{"formula": "InGaZnO4 (amorphous, low density, 4.75 g/cm³)", "case": "In atom (with a share of the trapped electrons; neighbours O at 2.11, 2.18, 2.19 and 2.39 Å; nearest metal In at 2.72 Å; 3.56 Å from the defect) at interstitial H (charge -1; as a hydroxyl; nearest metals Ga at 2.4 Å, Zn at 2.6 Å, In at 2.8 Å, Zn at 3.3 Å and Zn at 3.4 Å)", "xc": "HSE06 ΔSCF on r²SCAN geometries", "remark": "not checked against measurements; a learned potential made the glass; metals trap two of the electrons, and in HSE06 such forms are almost never as stable as charge +1; includes a lasting rearrangement of the glass; without the cell's charged background, about 0.2 eV higher per unit of positive charge", "In 3d core-level binding energy shift relative to the In average in the defect-free film [eV]": -0.60}